Calculated properties

| Compound | Symmetry | Case | Functional | Result |
|---|---|---|---|---|
| Sc4RuInGa2 | R-3m | neutral Ru vacancy, 32-atom cell | DFT (r2SCAN) | density of states within about 0.4 eV of the Fermi energy 0.433 states/eV per atom |
| Ca2Pd3Sb2 | C2/m | neutral Pd vacancy (6-fold site), 28-atom cell | AM05 | density of states within about 0.4 eV of the Fermi energy 0.432 states/eV per atom |
| L12 Ni3Ge | No. 221 | cobalt-for-germanium substitution (Co_Ge), 1/8 substitution | r2SCAN+rVV10 | density of states within about 0.4 eV of the Fermi energy 0.678 states/eV per atom; spin polarisation in the vicinity of the Fermi level -41.23 %; net μ_spin per cell 6.934 μB; maximum local spin moment 2.291 μB |
| Zr3TiN4 | Cmmm | neutral N vacancy (next to 2 Ti and 4 Zr), 32-atom cell | DFT (LDA) | density of states within about 0.4 eV of the Fermi energy 0.368 states/eV per atom |
| rhombohedral SrNiCu2 | No. 160 | neutral vacancy on the strontium sublattice (V_Sr), 32-atom simulation cell | BEEF-vdW | density of states within about 0.4 eV of the Fermi energy 0.501 states/eV per atom |
| trigonal Ag2CuAl9 | No. 147 | neutral copper-on-silver antisite (Cu_Ag), 36-atom simulation cell | DFT (LDA) | density of states within about 0.4 eV of the Fermi energy 0.355 states/eV per atom |
| monoclinic TaNb2MoGe8 | No. 6 | - | DFT (LDA) | density of states within about 0.4 eV of the Fermi energy 0.477 states/eV per atom |
| monoclinic Pt5Se7Te3 | No. 8 | - | N12 | density of states within about 0.4 eV of the Fermi energy 0.332 states/eV per atom |